Formula & Symmetry & Theory & Result \\
\hline
TlAgBeBr4 & P21/m & r2SCAN+rVV10 & average Bader charge of Tl 0.73 e; average Bader charge of Ag 0.54 e; average Bader charge of Be 1.69 e; average Bader charge of Br -0.74 e \\
Ba2RuNbO6 & Fm-3m & DFT (r2SCAN) & average Bader charge of Ba 1.58 e; average Bader charge of Ru 1.60 e; average Bader charge of Nb 2.72 e; average Bader charge of O -1.25 e \\